First-principles data

DFT (r2SCAN) predicts that SrTiO3 in the cubic Pm-3m structure with 12.5% of the Ti atoms replaced by W (2.1×10²¹ cm⁻³) (without spin-orbit coupling, periodic arrangement of neutral dopant atoms, undoped bulk r2SCAN cell dimensions) (remark: not checked against measurements) has a center of the conduction-band W d level relative to the valence band edge of 3.10 eV, a lower edge of the W d level in the conduction band relative to the VBM of 2.69 eV, a W d-level top in the CB (relative to VBM) of 3.52 eV, a filling factor of the W d level inside the conduction band (CB) of 22 % and a proportion of the tungsten d level in the conduction band residing on tungsten of 38 %.